First-principles data

SiH₂Cl₂ on the bare aluminum (111) surface, undissociated, 0.91 molecules/nm²; r2SCAN+rVV10 (remark: partly dissociated, with a bond stretched by over 18%; at best metastable, as a reacted form is lower in r2SCAN+rVV10); work function change on adsorption: 0.34 eV